Simulation summary

At the transition-state theory on r2SCAN+rVV10 level, bis(ethylcyclopentadienyl)ruthenium adsorbed on a full inhibitor layer of acetic acid (bound by AcOH + OH* → C2H3O2* + H2O; 5.7 per nm²), less one molecule per cell, on native oxide of Co metal (wurtzite CoO(0001) model, 5.7 bridging OH groups per nm²) (1.40 nm² supercell) (remark: not checked against measurements; with estimated vibrations) shows an activation energy for molecular desorption from the Arrhenius equation at 250 °C of 0.73 eV, a log10 A (s⁻¹), molecular desorption, 250 °C of 18.2, a lg(k$_{des}$/s⁻¹), molecular desorption, T = 150 °C of 9.5, a lg(k$_{des}$/s⁻¹), molecular desorption, T = 250 °C of 11.2 and a lg(k$_{des}$/s⁻¹), molecular desorption, T = 350 °C of 12.3.

According to transition-state theory on rev-vdW-DF2//r2SCAN+rVV10, butanethiol adsorbed on Cu$_2$O(100) with bridging OH at an areal density of 5.6/nm², standing in for copper's native oxide (1.43 nm² supercell) (remark: not checked against measurements) has an activation energy for molecular desorption from the Arrhenius equation at 250 °C of 0.56 eV, a lg(k$_{des}$/s⁻¹), molecular desorption, T = 150 °C of 10.6, a lg(k$_{des}$/s⁻¹), molecular desorption, T = 250 °C of 11.9 and a lg(k$_{des}$/s⁻¹), molecular desorption, T = 350 °C of 12.7.

According to transition-state theory on r2SCAN+rVV10, RuO4 adsorbed on a full inhibitor layer of HCOOH (bound by HCOOH + OH* → CHO2* + H2O; 4.1 per nm²), less one molecule per cell, on amorphous SiO2 with 4.1 OH per nm² (1.45 nm² cell) (remark: not checked against measurements; one patch of a glass that a learned potential made; the slab has a lower form; with estimated vibrations) has an activation energy for molecular desorption from the Arrhenius equation at 250 °C of 0.61 eV, a log10 A (s⁻¹), molecular desorption, 250 °C of 15.4, a lg(k$_{des}$/s⁻¹), molecular desorption, T = 150 °C of 8.2, a lg(k$_{des}$/s⁻¹), molecular desorption, T = 250 °C of 9.6 and a lg(k$_{des}$/s⁻¹), molecular desorption, T = 350 °C of 10.5.

At the transition-state theory on optB88-vdW//r2SCAN+rVV10 level, MoOCl4 adsorbed on a full inhibitor layer of ethanol (bound by EtOH → C2H5O* + ½ H2; 6.7 per nm²), less one molecule per cell, on bare TiN(100) (1.78 nm² cell) (remark: not checked against measurements; with estimated vibrations) shows an activation energy for molecular desorption from the Arrhenius equation at 400 °C of 2.39 eV, a lg(k$_{des}$/s⁻¹), molecular desorption, T = 250 °C of -4.2, a lg(k$_{des}$/s⁻¹), molecular desorption, T = 400 °C of 1.0 and a lg(k$_{des}$/s⁻¹), molecular desorption, T = 550 °C of 4.2.

At the transition-state theory on optB88-vdW//r2SCAN+rVV10 level, MoCl5 adsorbed on a full inhibitor layer of acetic acid (bound by AcOH → C2H3O2* + ½ H2; 7.2 per nm²), less one molecule per cell, on clean Pt(111) (1.67 nm² supercell) (remark: not checked against measurements; each molecule is taken to wait as the bound ion; the adsorbed precursor is ionized, so this holds only at about one per cell; with estimated vibrations) shows an activation energy for molecular desorption from the Arrhenius equation at 400 °C of 1.32 eV, a lg(k$_{des}$/s⁻¹), molecular desorption, T = 250 °C of 4.1, a lg(k$_{des}$/s⁻¹), molecular desorption, T = 400 °C of 7.0 and a lg(k$_{des}$/s⁻¹), molecular desorption, T = 550 °C of 8.8.

According to transition-state theory on r2SCAN+rVV10, MoO2Cl2 adsorbed on a full inhibitor layer of butyltrihydroxysilane (bound by Si(nBu)(OH)3 + OH* → SiC4H11O3* + H2O; 3.6 per nm²), less one molecule per cell, on a-Al$_2$O$_3$ slab with 7.2 surface OH per nm² (1.11 nm² supercell) (remark: not checked against measurements; one patch of a glass that a learned potential made; the reference layer relaxed to a lower form; the slab has a lower form; with estimated vibrations) has an activation energy for molecular desorption from the Arrhenius equation at 400 °C of 0.80 eV, a log10 A (s⁻¹), molecular desorption, 400 °C of 17.3, a lg(k$_{des}$/s⁻¹), molecular desorption, T = 250 °C of 9.5, a lg(k$_{des}$/s⁻¹), molecular desorption, T = 400 °C of 11.3 and a lg(k$_{des}$/s⁻¹), molecular desorption, T = 550 °C of 12.3.

At the transition-state theory on r2SCAN+rVV10 level, H2O adsorbed on a full inhibitor layer of acetic acid (bound by AcOH → C2H3O* + O* + ½ H2; 3.9 per nm²) on clean Mo(110) (1.54 nm² supercell) (remark: this method missed its lab check on layers' densities and losses) shows an activation energy for molecular desorption from the Arrhenius equation at 250 °C of 0.41 eV, a log10 A (s⁻¹), molecular desorption, 250 °C of 15.0, a lg(k$_{des}$/s⁻¹), molecular desorption, T = 150 °C of 10.2, a lg(k$_{des}$/s⁻¹), molecular desorption, T = 250 °C of 11.1, a lg(k$_{des}$/s⁻¹), molecular desorption, T = 350 °C of 11.7 and a lg(k$_{des}$/s⁻¹), molecular desorption, T = 450 °C of 12.1.

At the transition-state theory on HSE06-D3(BJ)//r2SCAN+rVV10 level, bis(ethylcyclopentadienyl)ruthenium adsorbed on a full inhibitor layer of acetic acid (bound by AcOH + OH* → C2H3O2* + H2O; 4.1 per nm²) on a-TiO$_2$ slab with 4.1 surface OH per nm² (1.46 nm² supercell) (remark: not checked against measurements; one patch of a glass that a learned potential made; with estimated vibrations) shows an activation energy for molecular desorption from the Arrhenius equation at 250 °C of 1.03 eV, a lg(k$_{des}$/s⁻¹), molecular desorption, T = 150 °C of 6.0, a lg(k$_{des}$/s⁻¹), molecular desorption, T = 250 °C of 8.4 and a lg(k$_{des}$/s⁻¹), molecular desorption, T = 350 °C of 9.9.

According to transition-state theory on r2SCAN+rVV10, MoO2Cl2 adsorbed on a full inhibitor layer of benzoic acid (bound by PhCOOH + NH2* → C7H5O2* + NH3; 4.3 per nm²), less one molecule per cell, on amorphous Si3N4 with 4.3 NH2 and 4.3 NH per nm² (1.16 nm² cell) (remark: not checked against measurements; one patch of a glass that a learned potential made; the slab has a lower form; with estimated vibrations) has an activation energy for molecular desorption from the Arrhenius equation at 400 °C of 0.48 eV, a log10 A (s⁻¹), molecular desorption, 400 °C of 16.4, a lg(k$_{des}$/s⁻¹), molecular desorption, T = 250 °C of 11.8 and a lg(k$_{des}$/s⁻¹), molecular desorption, T = 400 °C of 12.8.

According to transition-state theory on rev-vdW-DF2//r2SCAN+rVV10, H2 adsorbed on a-Ta$_2$O$_5$ (4.7 OH/nm²) after the reaction O-H* + Ru(tmm)(CO)$_3$ → O-Ru(CO)$_3$(tmm·H)* (1.27 nm² supercell) (remark: not checked against measurements; one patch of a glass that a learned potential made; the slab has a lower form) has an activation energy for molecular desorption from the Arrhenius equation at 250 °C of 0.17 eV, a lg(k$_{des}$/s⁻¹), molecular desorption, T = 150 °C of 10.5, a lg(k$_{des}$/s⁻¹), molecular desorption, T = 250 °C of 10.9, a lg(k$_{des}$/s⁻¹), molecular desorption, T = 350 °C of 11.1 and a lg(k$_{des}$/s⁻¹), molecular desorption, T = 450 °C of 11.3.

At the transition-state theory on rev-vdW-DF2//r2SCAN+rVV10 level, bis(ethylcyclopentadienyl)ruthenium adsorbed on a full inhibitor layer of methanesulfonic acid (bound by MeSO3H → CH3SO3* + ½ H2; 5.7 per nm²) on clean Ru(0001) (1.57 nm² supercell) (remark: not checked against measurements; the reference layer relaxed to a lower form; with estimated vibrations) shows an activation energy for molecular desorption from the Arrhenius equation at 250 °C of 0.57 eV, a lg(k$_{des}$/s⁻¹), molecular desorption, T = 150 °C of 11.4 and a lg(k$_{des}$/s⁻¹), molecular desorption, T = 250 °C of 12.8.

At the transition-state theory on rev-vdW-DF2//r2SCAN+rVV10 level, isopropoxodimethylaluminium adsorbed on clean Co(0001) (0.84 nm² supercell) (remark: this method missed its lab check on desorption) shows an activation energy for molecular desorption from the Arrhenius equation at 250 °C of 1.50 eV, a lg(k$_{des}$/s⁻¹), molecular desorption, T = 150 °C of 0.6, a lg(k$_{des}$/s⁻¹), molecular desorption, T = 250 °C of 4.0, a lg(k$_{des}$/s⁻¹), molecular desorption, T = 350 °C of 6.3 and a lg(k$_{des}$/s⁻¹), molecular desorption, T = 450 °C of 8.0.

At the transition-state theory on r2SCAN+rVV10 level, (cyclopentadienyl)tris(dimethylamido)hafnium adsorbed on a full inhibitor layer of isopropanol (bound by iPrOH → C3H7O* + ½ H2; 4.0 per nm²) on clean W(110) (1.48 nm² supercell) (remark: not checked against measurements; with estimated vibrations) shows an activation energy for molecular desorption from the Arrhenius equation at 250 °C of 0.68 eV, a log10 A (s⁻¹), molecular desorption, 250 °C of 19.1, a lg(k$_{des}$/s⁻¹), molecular desorption, T = 150 °C of 11.0 and a lg(k$_{des}$/s⁻¹), molecular desorption, T = 250 °C of 12.6.

According to transition-state theory on r2SCAN+rVV10, bis(tert-butylimido)bis(dimethylamido)molybdenum adsorbed on NH$_2$/NH$_3$-terminated AlN(0001), with NH$_2$ on 3/4 and NH$_3$ on 1/4 of the topmost Al atoms (1.00 nm² supercell) (remark: not checked against measurements; crowded by its periodic images; the polar slab has an unscreened field) has an activation energy for molecular desorption from the Arrhenius equation at 250 °C of 0.87 eV, a log10 A (s⁻¹), molecular desorption, 250 °C of 18.9, a lg(k$_{des}$/s⁻¹), molecular desorption, T = 150 °C of 8.5, a lg(k$_{des}$/s⁻¹), molecular desorption, T = 250 °C of 10.5, a lg(k$_{des}$/s⁻¹), molecular desorption, T = 350 °C of 11.8 and a lg(k$_{des}$/s⁻¹), molecular desorption, T = 450 °C of 12.8.

At the transition-state theory on optB88-vdW//r2SCAN+rVV10 level, RuO4 adsorbed on amorphous WO$_3$ with 4.1 OH/nm² (model of the native oxide on W) (1.46 nm² supercell) (remark: not checked against measurements; one patch of a glass that a learned potential made) shows an activation energy for molecular desorption from the Arrhenius equation at 250 °C of 0.58 eV, a lg(k$_{des}$/s⁻¹), molecular desorption, T = 150 °C of 8.8, a lg(k$_{des}$/s⁻¹), molecular desorption, T = 250 °C of 10.1, a lg(k$_{des}$/s⁻¹), molecular desorption, T = 350 °C of 11.0 and a lg(k$_{des}$/s⁻¹), molecular desorption, T = 450 °C of 11.6.

At the transition-state theory on optB88-vdW//r2SCAN+rVV10 level, HfI4 adsorbed on a full inhibitor layer of butylphosphonic acid (bound by BuPO3H2 + OH* → PC4H10O3* + H2O; 3.3 per nm²) on a-HfO$_2$ slab with 6.7 surface OH per nm² (1.19 nm² supercell) (remark: not checked against measurements; one patch of a glass that a learned potential made; with estimated vibrations) shows an activation energy for molecular desorption from the Arrhenius equation at 250 °C of 0.69 eV, a lg(k$_{des}$/s⁻¹), molecular desorption, T = 150 °C of 9.5, a lg(k$_{des}$/s⁻¹), molecular desorption, T = 250 °C of 11.1 and a lg(k$_{des}$/s⁻¹), molecular desorption, T = 350 °C of 12.2.

At the transition-state theory on HSE06-D3(BJ)//r2SCAN+rVV10 level, HfCl4 adsorbed on a full inhibitor layer of butanethiol (bound by BuSH + OH* → C4H9S* + H2O; 4.1 per nm²), less one molecule per cell, on amorphous MoO$_3$ with an OH density of 4.1 nm⁻², as a model of native Mo oxide (1.46 nm² supercell) (remark: not checked against measurements; one patch of a glass that a learned potential made; with estimated vibrations) shows an activation energy for molecular desorption from the Arrhenius equation at 250 °C of 1.31 eV, a lg(k$_{des}$/s⁻¹), molecular desorption, T = 150 °C of 2.2, a lg(k$_{des}$/s⁻¹), molecular desorption, T = 250 °C of 5.2 and a lg(k$_{des}$/s⁻¹), molecular desorption, T = 350 °C of 7.2.